Computed values

Calculations on Hf6SiBi2 (space group P31m) with DFT-r2SCAN yield a unit-cell parameter a of 7.560 Å and a lattice parameter c of 3.916 Å.